Q: What does GGA-PBEsol give for MoWN2 (P-6m2, hexagonal)?
A: The density ρ is 12.78 g/cm3, the mean nearest-neighbor separation is 2.161 angstrom, the lattice parameter along the a axis is 2.844 angstrom, the c-axis length is 5.709 angstrom and the average of the 6 shortest interatomic distances from the Mo site is 2.205 angstrom.